DFT results

Within r2SCAN+rVV10, polar o-ZrO2 co-doped with cation-site Al (3.12%) and anion-site Cl (1.56%) (zero pressure, one Zr31AlO63Cl SQS) is found to have an average Born effective charge of Al of 3.33 e, an average Born effective charge of Zr of 5.36 e, an average Born effective charge of O of -2.67 e and an average Born effective charge of Cl of -1.14 e.
Within r2SCAN, Al on Y's site next to Ge on Y's site in cubic Y2O3 (Ia-3) (in its lowest form at each charge) (remark: not checked against measurements) is found to have a relaxation volume in charge state +1 with the Fermi level at the valence band maximum of -23.6 Å3, a defect relaxation volume in charge state +1 at E_F = E_CBM of -19.3 Å3, a lower bound over defect orientations of the formation energy change per unit tensile biaxial strain in the (001) plane, charge +1, Fermi level at VBM of 161 meV/%, an upper bound over defect orientations of the formation energy change per unit tensile biaxial strain in the (001) plane, charge +1, Fermi level at VBM of 312 meV/%, a strain derivative of the defect formation energy for uniaxial stress along [110] (tensile strain positive), charge state +1, E_F at the VBM, minimum over defect orientations of 29 meV/% and an upper limit over orientations of the formation energy vs. tensile strain slope, uniaxial stress along [110], charge +1, Fermi energy at the valence band edge of 175 meV/%.